First-principles data

| Crystal | Space group | Case | Method | Remark | Result |
|---|---|---|---|---|---|
| asymmetric 22.6° grain boundary (13 -11 3)/(7 13 -9) (Σ13) in fcc Ir | - | - | LAK + Landauer transport | the same calculation in r2SCAN missed its lab check | resistance-area product 0.579 fΩ m²; average electron reflection coefficient, incident from the (13 -11 3) grain 53.5 %; average electron reflection coefficient, incident from the (7 13 -9) grain 52.5 %; specific Landauer conductance (per unit area) 0.9153 ×10¹⁵ S/m² |
| a-InGaZnO4 (low density, 4.75 g/cc) | - | O atom (bonded to 1 In, 1 Ga and 1 Zn; 1.98 Å from the defect) at interstitial H (charge +1; as a hydroxyl; nearest metals In at 2.6 Å, In at 2.6 Å, In at 3.0 Å, Ga at 3.0 Å and Zn at 3.3 Å) | HSE06 on r2SCAN geometries | such values missed their lab check; a learned potential made the glass | NQCC C_Q for ¹⁷O -4.98 MHz |
| SiCl2N(C(CH3)(NCH3))(CH3)* → SiClN(C(CH3)(NCH3))(CH3)* + Cl* on the Ni-terminated δ-Ni2Si(100) surface (b < a < c) | - | - | rev-vdW-DF2 | not checked against measurements | reaction energy with each species adsorbed separately -0.29 eV |
| Hf0.5Zr0.5O2 on SiO2/Si(001) | - | mean line of the regular O atoms inside the amorphous SiO2 on the channel's upper face in a stack | PBEsol on HSE06 geometries | one small model of the interface | standard deviation of the initial-state O 1s core-level shift across atoms 0.16 eV |
| polar Pca2₁ phase of HfO2 with 12.5 cat.% Ta and N on 6.25% of anion sites | - | stress-free, one quasi-random Hf28Ta4O60N4 cell, uniform polarization reversal through the tetragonal structure | r2SCAN+rVV10 | the tetragonal structure is distorted | average volume per cation in the transition-state structure 33.34 Å3; computed band gap (at the transition state) 3.56 eV |
| gas-phase ion-pair formation e⁻ + SiH3(CH2Ph) → SiH3⁻ + CH2Ph⁺ + e⁻ | - | - | ωB97M-V//ωB97X-D3(BJ) | not checked against measurements | thermodynamic energy threshold E_thr at 0 K 8.97 eV |
| adlayer of NH on Si-terminated PtSi(011) (axes b < a < c) | - | 1.58 nm² cell | r2SCAN+rVV10//rev-vdW-DF2 | not checked against measurements; the surface itself rearranges; may be far too high, as forms that rebuild the surface were set aside | average formation energy per adsorbate with respect to NH3 and H2 gases, 10.1 adsorbates/nm² 0.21 eV; average formation energy per adsorbate with respect to NH3 and H2 gases, 13.3 adsorbates/nm² 0.46 eV |
| amorphous mixed oxide of indium, gallium and zinc in the atomic proportions 1:2:1 | - | In atom (bonded to 5 O; 2.94 Å from the defect) at an O vacancy (charge +2; the missing O was bonded to 2 In and 1 Ga; nearest metals Ga at 2.0 Å, In at 2.0 Å, In at 2.9 Å, In at 3.4 Å and Ga at 3.5 Å) | r2SCAN | such values missed their lab check, which had only other elements; a learned potential made the glass; includes a lasting rearrangement of the glass; the sign means little, as η is near 1 | ¹¹⁵In quadrupole coupling C_Q (eQV_zz/h) 131 MHz; η_Q 0.93 |
| polar o-phase (Pca21) ZrO2 (101) film with 8 layers of metal ions and vacuum on both sides | - | polar axis c, in-plane lattice relaxed, with areas as cut, bare, faces named by its polarization as cut | r2SCAN on r2SCAN+rVV10 geometries | not checked against measurements | energy of the uncleaved crystal above the bulk monoclinic phase (space group P21/c) 50.0 meV per cation |
| gas-phase dissociation ZrF4(NMe3)⁺ (in loosely held pieces) → ZrF3(NMe3)⁺ + F | - | - | ωB97M-V//ωB97X-D3(BJ) | not checked against measurements | D(0 K) 3.66 eV |
| InGaZnO4 (R3m) containing 1.4×10²¹ cm⁻³ of Nb_Zn defects (11.1% of Zn sites) | - | crystal with Ga and Zn in separate layers, periodic array of neutral dopants, at the undoped r2SCAN lattice, no spin-orbit coupling | LAK on r2SCAN geometries | not checked against measurements | dopant-induced VB edge shift (host-core reference) -0.202 eV; spectral weight retained by the valence band edge 71 %; Nb contribution to the valence band maximum 0.5 %; minority-minus-majority spin splitting of the valence band maximum (VBM) 0.006 eV; doping-induced conduction band edge shift (aligned at the host cores) 0.011 eV; Bloch spectral weight of the CB edge 98 % |
| reaction AlH(Me-amd)* → AlH* + Me-amd* on Al-terminated RuAl(100) | - | Me-amd: N,N'-dimethylacetamidinate | optB88-vdW//rev-vdW-DF2 | the same calculation in rev-vdW-DF2 missed its lab check | activation energy from the adsorbed reactant 0.12 eV |
| gaseous WH2Cl3 | - | name: trichlorodihydridotungsten | binary-encounter-Bethe (BEB) theory on Hartree-Fock orbitals with an ωB97M-V threshold | not checked against measurements; Hartree-Fock's electronic state may differ from DFT's; a structure keeps a stray imaginary mode | total electron ionization cross section at 10 eV 0.118 Å²; total electron ionization cross section at 12 eV 0.355 Å²; total electron ionization cross section at 15 eV 1.42 Å²; total electron ionization cross section at 20 eV 5.00 Å²; total electron ionization cross section at 30 eV 9.69 Å²; total electron ionization cross section at 50 eV 13.4 Å² |
| SnCl⁺ formation from gas-phase SnHCl (e⁻ + SnHCl → SnCl⁺ + H + 2e⁻) | - | - | CCSD(T)//ωB97X-D3(BJ) | not checked against measurements | thermodynamic energy threshold E_thr at 0 K 9.68 eV |
| ion-pair production in the gas phase (e + SiHBr2I → SiBr2I⁺ + H⁻ + e) | - | - | CCSD(T)//ωB97X-D3(BJ) | not checked against measurements | thermodynamic energy threshold E_thr at 0 K 10.40 eV |
| Ta | Im-3m | in compression along [111], other stresses relaxed | PBEsol | past the first instability in r2SCAN | true compressive stress at 22% compression 150.0 GPa; true compressive stress at 24% compression 189.5 GPa; true compressive stress at 26% compression 239.6 GPa; true compressive stress at 28% compression 297.7 GPa; true compressive stress at 30% compression 378.2 GPa |
| amorphous Al2O3 with 7.2 OH per nm² | - | Si atom (bonded to N and 3 C) of intact adsorbed SiMe3(NMe2), coverage 0.90 per nm² | PBEsol ΔSCF on r2SCAN+rVV10 geometries | its lab check passed, but had no case like this; one small patch, and a learned potential made the glass; the surface is metastable, as it has a lower form | binding energy E_b of the silicon 2p3/2 level with respect to the vacuum level of the surface without adsorbates (calibrated to one measured line) 106.25 eV |
| gaseous SiHMeCl2 | - | name: dichloro(methyl)silane | ωB97X-D3(BJ) | - | Cl–Si–H angle 108 degrees |
| Ge | Fd-3m | B on Ge's site at the extrinsic stacking fault on (111), charge 0, with its carrier, as in a heavily doped crystal | r2SCAN (VASP) | not checked against measurements | ΔE_seg (site adjacent to the fault plane, nearest position, negative = segregation favored) 0.003 eV |
| gas-phase reaction CH2C(NH2)NH2 → CH2CNH + NH3 | - | - | PBE0-D3(BJ) | not checked against measurements | enthalpy of reaction at 298 K 109.1 kJ mol⁻¹; entropy of reaction at 298 K and 1 bar 158 J/(mol K) |
| cubic Y2O3 | Ia-3 | Ge at the Y position, charge -1, on the Y site with 6 O at 2.28 Å, atom: O with 1 Ge at 2.01 Å and 3 Y at 2.26 to 2.33 Å, 2.0 Å from the defect | r2SCAN ΔSCF | such values missed their lab check | O 1s XPS chemical shift relative to the defect-free host 0.09 eV; initial-state contribution to the O 1s core-level shift relative to the perfect crystal 0.24 eV; ΔE_B(O 1s) due to final-state effects (vs. the pristine host) -0.15 eV |
| zinc-blende BP | - | W at the B position, charge +1, 2 unpaired electrons | r2SCAN | - | diagonal element of the isotropic on-site force-constant matrix of W 27.0 eV/Å² |
| the reaction Ru(Me-amd)* → Ru(CH3NC(CH2)NCH3)* + H* on Ru(10-11) | - | Me-amd: N,N'-dimethylacetamidinate | rev-vdW-DF2 | this method missed its lab check | activation energy from the adsorbed reactant 0.37 eV |
| AlN (wurtzite), Zr content 6.25% of cation sites, compensating cation vacancies 2.08% of cation sites | - | (0001) film at +2% biaxial strain, one quasi-random Al44Zr3N48 cell, single domain | PBEsol | not checked against measurements | e33 2.63 C/m²; e31 -0.55 C/m²; e15 -0.17 C/m²; e31,f piezoelectric coefficient of a substrate-clamped film -1.77 C/m² |